Computed values

| formula | method | remark | result |
|---|---|---|---|
| a-Ga17Se83 | r2SCAN with HSE06's shift | a learned potential made the glass | refractive index at 1550 nm 2.643 |
| a-(In2O3)0.78(Ga2O3)0.22 | r2SCAN+rVV10 | a learned potential made the glass | density 6.58 g/cm³ |